First-principles data

Mo5Rh6Pd (space group No. 71) by r²SCAN -> absorption of a small sphere in water (400 to 700 nm) 7.1 μm²/μm³, absorption of a small sphere in water (700 to 1350 nm) 2.2 μm²/μm³
Sc4SiTe3 (space group No. 139) by r²SCAN -> absorption of a small sphere in water (400 to 700 nm) 15 μm²/μm³, absorption of a small sphere in water (700 to 1350 nm) 10 μm²/μm³
MgHfFe4 (space group No. 216) by r²SCAN -> absorption of a small sphere in water (400 to 700 nm) 16 μm²/μm³, absorption of a small sphere in water (700 to 1350 nm) 4.7 μm²/μm³
Ti3TaGa2C2 (space group P3m1) by r²SCAN -> absorption of a small sphere in water (400 to 700 nm) 12 μm²/μm³, absorption of a small sphere in water (700 to 1350 nm) 5.1 μm²/μm³